| crystal | symmetry | theory | G_VRH [GPa] | Hill Young's modulus EH [GPa] | elastic tensor component C11 [GPa] | elastic tensor component C12 [GPa] | elastic tensor component C13 [GPa] | elastic tensor component C33 [GPa] |
|---|---|---|---|---|---|---|---|---|
| In3Rh2Y3Zn | P-62m, hexagonal | PET-OMAD-S (machine-learned potential) | 36.93 | 97.45 | 137.1 | 60.56 | 77.56 | 106.0 |